First-principles data

With r2SCAN+rVV10, we obtain for CdSnAsP (I2_12_12_1) a calculated E_g of 0.4 eV. With HSE06, we obtain for Rb2ZnSnS4 (I-4) a calculated E_g of 3.1 eV.